DFT results

Task: estimate the r²SCAN result for Mg4CdZnS6 in P2/m (at 2 GPa).
Answer: volume 17.5 Å³/atom

Task: estimate the PET-OMat-S (machine-learned potential) result for Bi2 Ce1 Ni2 Sc1 in P-4m2 (remark: without LO-TO splitting).
Answer: top optical phonon 178 cm-1

Q: What does BEEF-vdW give for Ni1 Pt5 Zn4 in P4/mmm?
A: The net moment is 0.09 μB/atom.

Task: estimate the optB88-vdW result for Au1 Cl4 Rb1 in P2$_1$/c.
Answer: mean electron mass 0.92 m_e